Calculated properties

- Li2BeSbH (R3m): DD-r²SCANH with spin-orbit coupling computed energy band gap 2.2 eV
- CoSCl (Pmmn): HSE computed energy band gap 1.2 eV
- Na3NbSeS3 (R3m): HSE computed energy band gap 2.6 eV
- Sr₂AuAs (Fm3̄m): HSE computed energy band gap 0.8 eV
- KSbO2 (C2/c): HSE computed energy band gap 2.8 eV
- PbBiOF₃ (Pmm2): HSE computed energy band gap 3.7 eV
- TlNbO₃ (P4mm): r²SCAN computed energy band gap 1.9 eV
- Pt₂NiGe (P4/mmm): r²SCAN computed energy band gap 0.0 eV